RPBE on r2SCAN+rVV10 geometries predicts that a short-circuited TiN(111)/ZrO2(001)/TiN(111) capacitor with a polar Pca2_1 film and Ti-terminated electrodes (8 cation planes thick, rock-salt TiN strained to fit the film, abrupt single-domain model, polarization counted from cubic fluorite, with 1/2 H added for each outermost cation at its top interface, polarized away from the top interface) (remark: not checked against measurements; a band edge is near the Fermi level in r2SCAN+rVV10, so carriers may spill into the film) has an out-of-plane internal field E_int in the film (positive if parallel to the polarization) of -2.2 MV/cm.
r2SCAN+rVV10 gives a short-circuited MoN(0001)/HfO2(001)/MoN(0001) capacitor with a polar Pca2_1 film and Mo-terminated electrodes (8 cation layers, mismatch taken up by straining the NiAs-type MoN, abrupt interfaces, no domain walls, P = 0 taken at cubic fluorite) (remark: not checked against measurements; the electrode is strained by up to 5.7%) an out-of-plane internal field E_int in the film (positive if parallel to the polarization) of 3.6 MV/cm.
LDA on r2SCAN+rVV10 geometries predicts that a shorted capacitor of wurtzite Al0.67Sc0.33N (0001) between Mo(110) electrodes (8 cation planes thick, ordered alloy with zigzag chains of the rarer cation, bcc Mo strained to fit the film, abrupt single-domain model, with 1/3 N removed and 1/3 O added for each outermost cation at its top interface, polarized away from the top interface) (remark: not checked against measurements) has an out-of-plane internal field E_int in the film (positive if parallel to the polarization) of 1.9 MV/cm.
PBEsol on r2SCAN+rVV10 geometries gives an orthorhombic (Pca2_1) Hf0.5Zr0.5O2(001) ferroelectric capacitor with Mo(110) electrodes at zero bias (8 cation layers, chemically ordered alloy, body-centered cubic Mo strained into lattice match with the film, sharp-interface monodomain model, P relative to Fm-3m fluorite, top-interface O excess of 1/2 per terminating cation, polarized from top to bottom) (remark: not checked against measurements) an out-of-plane internal field E_int in the film (positive if parallel to the polarization) of 0.7 MV/cm.
r2SCAN+rVV10 gives a short-circuited TaN(111)/Hf0.5Zr0.5O2(001)/TaN(111) capacitor with a polar Pca2_1 film and Ta-terminated electrodes (cation-ordered monodomain film of 8 cation layers, rocksalt TaN electrodes strained to the film lattice, sharp interfaces, P relative to cubic fluorite) (remark: not checked against measurements; an electrode reconstructed) an out-of-plane internal field E_int in the film (positive if parallel to the polarization) of 4.7 MV/cm.
PBEsol on r2SCAN+rVV10 geometries gives the short-circuited Pt/o-Hf0.5Zr0.5O2/Pt heterostructure (polar Pca2_1 phase, all layers (111)-oriented) (6 cation planes thick, ordered alloy, fcc Pt strained to fit the film, abrupt single-domain model, polarization counted from cubic fluorite, with W in place of all the outermost cations and 1 O added for each outermost cation at its top interface, polarized away from the top interface) (remark: not checked against measurements; an electrode reconstructed; sensitive to spin; the film became distorted at an interface) an out-of-plane internal field E_int in the film (positive if parallel to the polarization) of 0.7 MV/cm.
r2SCAN+rVV10 gives a short-circuited TaC(111)/ZrO2(001)/TaC(111) capacitor with a polar Pca2_1 film and Ta-terminated electrodes (8 cation layers, rock-salt TaC strained to match the film, abrupt interfaces, single domain, polarization referenced to cubic fluorite) (remark: not checked against measurements) an out-of-plane internal field E_int in the film (positive if parallel to the polarization) of 4.4 MV/cm.
PBEsol on r2SCAN+rVV10 geometries predicts that an orthorhombic (Pca2_1) Hf0.5Zr0.5O2(111) ferroelectric capacitor with Ru(0001) electrodes at zero bias (6 cation planes thick, ordered alloy, hcp Ru strained to fit the film, abrupt single-domain model, polarization counted from cubic fluorite, with In in place of all the outermost cations and 1/2 O removed for each outermost cation at its top interface, polarized away from the top interface) (remark: not checked against measurements) has an out-of-plane internal field E_int in the film (positive if parallel to the polarization) of -4.4 MV/cm.
LDA on r2SCAN+rVV10 geometries gives a short-circuited TiN(111)/Hf0.5Zr0.5O2(001)/TiN(111) capacitor with a polar Pca2_1 film and N-terminated electrodes (8-cation-plane film, ordered alloy, TiN (rock salt) strained in-plane to the film, abrupt interfaces, single domain, P referenced to cubic fluorite, top interface short of 1/2 O per outermost cation, P pointing away from the top interface) (remark: not checked against measurements) an out-of-plane internal field E_int in the film (positive if parallel to the polarization) of 10.0 MV/cm.
RPBE on r2SCAN+rVV10 geometries predicts that a shorted capacitor of wurtzite AlN (0001) between Pt(111) electrodes (8 cation planes thick, fcc Pt strained to fit the film, abrupt single-domain model, with 1 N added for each outermost cation at its top interface, polarized toward the top interface) (remark: not checked against measurements; an electrode reconstructed) has an out-of-plane internal field E_int in the film (positive if parallel to the polarization) of -6.2 MV/cm.
r2SCAN+rVV10 gives a shorted capacitor of tetragonal (P4mm) PbTiO3 (001) on SrO-ended SrRuO3(001) and under SrO-ended SrVO3(001) (17 cation planes thick, ending in TiO2, cubic perovskite SrRuO3 and cubic perovskite SrVO3 strained to fit the film, abrupt single-domain model, polarized away from the top interface, reached by spontaneous reversal from the opposite polarity) (remark: not checked against measurements; carriers spilled into the film in r2SCAN+rVV10, so barriers and fields reflect a pinned band edge, not the interface) an out-of-plane internal field E_int in the film (positive if parallel to the polarization) of -3.9 MV/cm.
LDA on r2SCAN+rVV10 geometries predicts that the NiSi2/Ga0.67Sc0.33N/NiSi2 stack in short circuit ((0001)-oriented wurtzite film, Si-terminated (111) electrodes) (8 cation planes, zigzag-chain alloy, strained fluorite-type NiSi2 electrodes, atomically sharp interfaces, single domain) (remark: not checked against measurements) has an out-of-plane internal field E_int in the film (positive if parallel to the polarization) of -0.4 MV/cm.
PBEsol on r2SCAN+rVV10 geometries gives wurtzite Zn0.67Mg0.33O(0001) sandwiched between short-circuited B-terminated TiB2(0001) electrodes (single-domain ordered alloy film of 8 cation planes, less abundant cation in zigzag chains, atomically sharp contacts to AlB2-type TiB2 strained to the film) (remark: not checked against measurements; the electrode is strained by up to 7.3%; an electrode reconstructed; carriers spilled into the film in r2SCAN+rVV10, so barriers and fields reflect a pinned band edge, not the interface) an out-of-plane internal field E_int in the film (positive if parallel to the polarization) of 11.3 MV/cm.
TASK on r2SCAN+rVV10 geometries predicts that (0001)-oriented wurtzite-type Al0.67Sc0.33N between Ru(0001) electrodes at zero bias (8 cation planes thick, ordered alloy with zigzag chains of the rarer cation, hcp Ru strained to fit the film, abrupt single-domain model, with 1/3 N added for each outermost cation at its top interface, polarized toward the top interface) (remark: not checked against measurements) has an out-of-plane internal field E_int in the film (positive if parallel to the polarization) of 2.9 MV/cm.
RPBE on r2SCAN+rVV10 geometries predicts that a shorted capacitor of wurtzite Al0.67Sc0.33N (0001) between Pt(111) electrodes (8 cation planes thick, ordered alloy with zigzag chains of the rarer cation, fcc Pt strained to fit the film, abrupt single-domain model, with Ga in place of all the outermost cations at its top interface, polarized toward the top interface) (remark: not checked against measurements) has an out-of-plane internal field E_int in the film (positive if parallel to the polarization) of 2.5 MV/cm.
TASK on r2SCAN+rVV10 geometries predicts that an orthorhombic (Pca2_1) HfO2(001) ferroelectric capacitor with Mo(110) electrodes at zero bias (8 cation planes thick, bcc Mo strained to fit the film, abrupt single-domain model, polarization counted from cubic fluorite, with 1 O added for each outermost cation at its top interface, polarized away from the top interface) (remark: not checked against measurements) has an out-of-plane internal field E_int in the film (positive if parallel to the polarization) of -0.6 MV/cm.
RPBE on r2SCAN+rVV10 geometries gives a RuAl(110)/Pca2_1-Hf0.5Zr0.5O2(001)/RuAl(110) heterostructure under short-circuit boundary conditions (8 cation planes thick, ordered alloy, CsCl-type RuAl strained to fit the film, abrupt single-domain model, polarization counted from cubic fluorite, with 1/2 O removed for each outermost cation at its top interface, polarized away from the top interface) (remark: not checked against measurements) an out-of-plane internal field E_int in the film (positive if parallel to the polarization) of 2.1 MV/cm.
LDA on r2SCAN+rVV10 geometries gives a short-circuited TiN(111)/HfO2(001)/TiN(111) capacitor with a polar Pca2_1 film and Ti-terminated electrodes (8 cation planes thick, rock-salt TiN strained to fit the film, abrupt single-domain model, polarization counted from cubic fluorite, with 1/2 O removed for each outermost cation at its top interface, polarized away from the top interface) (remark: not checked against measurements) an out-of-plane internal field E_int in the film (positive if parallel to the polarization) of 0.4 MV/cm.
PBEsol on r2SCAN+rVV10 geometries predicts that a shorted capacitor of wurtzite Al0.67Sc0.33N (0001) on Pt(111) and under Nb-ended NbN(111) (8 cation planes thick, ordered alloy with zigzag chains of the rarer cation, fcc Pt and rock-salt NbN strained to fit the film, abrupt single-domain model, polarized toward the top interface) (remark: not checked against measurements; the top electrode is strained by up to 5.0%; a band edge is near the Fermi level in r2SCAN+rVV10, so carriers may spill into the film) has an out-of-plane internal field E_int in the film (positive if parallel to the polarization) of -7.2 MV/cm.
TASK on r2SCAN+rVV10 geometries predicts that a metal-ferroelectric-metal stack of (001)-oriented P4mm PbZr0.5Ti0.5O3 and Ag(001) electrodes at zero bias (16 cation planes thick, ending in (Zr,Ti)O2 below and PbO above, ordered alloy, fcc Ag strained to fit the film, single domain, polarized toward the top interface) (remark: not checked against measurements; sensitive to the k-mesh) has an out-of-plane internal field E_int in the film (positive if parallel to the polarization) of -2.8 MV/cm.
LDA on r2SCAN+rVV10 geometries predicts that a short-circuited TaC(111)/HfO2(001)/TaC(111) capacitor with a polar Pca2_1 film and C-terminated electrodes (8 cation planes thick, rock-salt TaC strained to fit the film, single domain, polarization counted from cubic fluorite) (remark: not checked against measurements; an electrode reconstructed; an interface reacted) has an out-of-plane internal field E_int in the film (positive if parallel to the polarization) of 4.7 MV/cm.
LDA on r2SCAN+rVV10 geometries gives a short-circuited thin-film capacitor of (001)-oriented P4mm PbTiO3 contacted by the NbO2 planes of two SrNbO3(001) electrodes (17 cation planes thick, ending in PbO, cubic perovskite SrNbO3 strained to fit the film, started as one domain, polarity named as it started) (remark: not checked against measurements; the film split into two opposed domains, so its polarization and field are only means; the relaxation didn't fully converge; sensitive to the k-mesh; sensitive to spin; carriers spilled into the film in r2SCAN+rVV10, so barriers and fields reflect a pinned band edge, not the interface; rough, as the potential in the film isn't linear) an out-of-plane internal field E_int in the film (positive if parallel to the polarization) of -0.4 MV/cm.
PBEsol in Quantum ESPRESSO on r2SCAN+rVV10 geometries gives FE Hf0.5Zr0.5O2(001) (Pca2_1) between Si-terminated CoSi2(001) plates with no voltage across them (single-domain ordered alloy with 8 cation layers, abrupt contacts to fluorite-type CoSi2 strained to the film's lattice, zero of polarization at cubic fluorite) (remark: not checked against measurements; the electrode is strained by up to 5.1%) an out-of-plane internal field E_int in the film (positive if parallel to the polarization) of -0.1 MV/cm.
TASK on r2SCAN+rVV10 geometries predicts that a shorted capacitor of polar (Pca21) Hf0.5Zr0.5O2 (111) between Rh(111) electrodes (6 cation planes thick, ordered alloy, fcc Rh strained to fit the film, abrupt single-domain model, polarization counted from cubic fluorite, with 1/2 O removed for each outermost cation at its top interface, polarized away from the top interface) (remark: not checked against measurements) has an out-of-plane internal field E_int in the film (positive if parallel to the polarization) of 2.7 MV/cm.
RPBE on r2SCAN+rVV10 geometries gives an orthorhombic (Pca2_1) Hf0.5Zr0.5O2(111) ferroelectric capacitor with Re(0001) electrodes at zero bias (d = 6 cation planes, ordered cation sublattice, hcp Re strained to be commensurate with the film, one domain, abrupt junctions, P referred to the cubic fluorite parent phase) (remark: not checked against measurements) an out-of-plane internal field E_int in the film (positive if parallel to the polarization) of 1.0 MV/cm.
PBEsol on r2SCAN+rVV10 geometries predicts that an orthorhombic (Pca2_1) Hf0.5Zr0.5O2(001) ferroelectric capacitor with Ir(110) electrodes at zero bias (idealized single-domain stack with sharp interfaces, ordered alloy film of 8 cation planes, its in-plane lattice imposed on cubic close-packed Ir, polarization taken as the change from cubic fluorite) (remark: not checked against measurements) has an out-of-plane internal field E_int in the film (positive if parallel to the polarization) of 2.0 MV/cm.
PBEsol on r2SCAN+rVV10 geometries gives a shorted capacitor of wurtzite AlN (0001) between Ru(0001) electrodes (8 cation planes thick, hcp Ru strained to fit the film, abrupt single-domain model, with 1 N added for each outermost cation at its top interface, polarized toward the top interface) (remark: not checked against measurements) an out-of-plane internal field E_int in the film (positive if parallel to the polarization) of 0.6 MV/cm.
PBEsol in Quantum ESPRESSO on r2SCAN+rVV10 geometries gives a short-circuited WN(0001)/Hf0.5Zr0.5O2(001)/WN(0001) capacitor with a polar Pca2_1 film and W-terminated electrodes (8-cation-layer film, cation-ordered, WN electrodes (NiAs structure) strained to the film's lattice, monodomain, sharp interfaces, polarization referenced to the cubic fluorite phase) (remark: not checked against measurements; the electrode is strained by up to 7.2%; sensitive to spin) an out-of-plane internal field E_int in the film (positive if parallel to the polarization) of 0.8 MV/cm.
RPBE on r2SCAN+rVV10 geometries predicts that a wurtzite-phase GaN(0001) capacitor with RuO2-terminated SrRuO3(001) top and bottom electrodes shorted together (N = 8 cation layers, cubic (Pm-3m) perovskite SrRuO3 electrodes in-plane strained to the film, one domain) (remark: not checked against measurements; an electrode reconstructed; an interface reacted; a band edge may be pinned at the Fermi level) has an out-of-plane internal field E_int in the film (positive if parallel to the polarization) of -6.1 MV/cm.
LDA on r2SCAN+rVV10 geometries gives a shorted capacitor of polar (Pca21) Hf0.5Zr0.5O2 (001) between W(110) electrodes (8 cation planes thick, ordered alloy, bcc W strained to fit the film, abrupt single-domain model, polarization counted from cubic fluorite, with Zr in place of all the outermost cations at its top interface, polarized away from the top interface) (remark: not checked against measurements) an out-of-plane internal field E_int in the film (positive if parallel to the polarization) of 2.3 MV/cm.
LDA on r2SCAN+rVV10 geometries predicts that a (001) slab of ZrO2 in the polar orthorhombic Pca2_1 phase between the NiO2 faces of shorted LaNiO3(001) electrodes (8 cation layers thick, cubic perovskite LaNiO3 electrodes strained to the film, abrupt single-domain model, P relative to cubic fluorite) (remark: not checked against measurements; the electrode is strained by up to 5.7%; an electrode reconstructed; sensitive to spin; carriers spilled into the film in r2SCAN+rVV10, so barriers and fields reflect a pinned band edge, not the interface) has an out-of-plane internal field E_int in the film (positive if parallel to the polarization) of 0.2 MV/cm.
r2SCAN+rVV10 gives a short-circuited TiC(111)/HfO2(001)/TiC(111) capacitor with a polar Pca2_1 film and Ti-terminated electrodes (8 cation layers, rock-salt TiC strained to match the film, abrupt interfaces, single domain, polarization referenced to cubic fluorite) (remark: not checked against measurements; the film became distorted at an interface) an out-of-plane internal field E_int in the film (positive if parallel to the polarization) of -3.0 MV/cm.